DFT results

We ran r²SCAN on NaSnP in R3m, no. 160 and found that its density is 3.70 g/cm³ and its energy above competing phases is 12 meV/atom.
We ran r²SCAN on SrPb2N2 in P-3m1 and found that its density is 8.34 g/cm³ and its cohesive energy is 3.65 eV/atom.
When K2ZrPd2 in P4/nmm, no. 129 is calculated with r²SCAN, the net moment is 0.00 μB per atom.
We ran PBEsol against the same mixture on LuAl2Si2 in P-3m1, no. 164 (compare: mixture) and found that its energy in PBEsol above the mixture of its competing phases is 46 meV per atom.
When AcBO3 in R3m, no. 160 is calculated with HSE, the calculated band gap is 5.71 eV.
We ran GGA-PBEsol on NaLaCu2Sb2 in P-6m2, no. 187 and found that its logarithmic mean energy of the phonons that couple is 10.3 meV and its product of λ and the phonons' mean square energy is 39 meV².
We ran rev-vdW-DF2 on Ta2WTe6 in P3m1 and found that its volume is 26.2 Å³ per atom.
We ran r²SCAN on RbTlF2 in Pmmn and found that its density is 6.23 g/cm³, its energy above competing phases is 40 meV/atom and its cohesive energy is 3.48 eV/atom.
When ordered Ba0.5Sr0.5Ga in Amm2, no. 38 is calculated with anisotropic Eliashberg theory in PBEsol, the superconducting temperature by anisotropic Eliashberg theory is 5.9 K.
When SnF2 in Fdd2, no. 43 is calculated with r²SCAN, the energy of formation is -2.36 eV per atom. In experiments on SnF2 (C2/c), the formation enthalpy is -648.5 kJ/mol (298.15 K).
When SrHgO2 in R-3m, no. 166 is calculated with r2SCAN+rVV10, the calculated band gap is 2.84 eV.
When RbNaZnTe2 in C2/c, no. 15 is calculated with r2SCAN+rVV10, the energy of formation is -0.92 eV per atom.